PBE run on AuLuSSe (space group I41md, tetragonal) finished: D(E) averaged from about 0.2 eV below to about 0.2 eV above EF = 0.214 states/eV per atom
r²SCAN run on bcc Nb finished: D(E) averaged from about 0.2 eV below to about 0.2 eV above EF = 1.437 states/eV per atom, average Fermi velocity = 5.870 10⁵ m/s